When one incorporated water molecule, molecular or as an OH pair, in amorphous Ga-Zn-O with atomic ratio Ga:Zn = 1:2 (at a site beside a void where it rests at charge 0 as two hydroxyls, with O bonded to Ga at 1.92 Å, Zn at 2.00 Å, Zn at 2.19 Å, and O bonded to Ga at 1.86 Å, Zn at 1.95 Å) is calculated with DD-PBE0 (remark: a learned potential made the glass; not checked against measurements, and a related check on crystals missed; one site in one model), the energy of two hydroxyls relative to the intact molecule is -0.24 eV.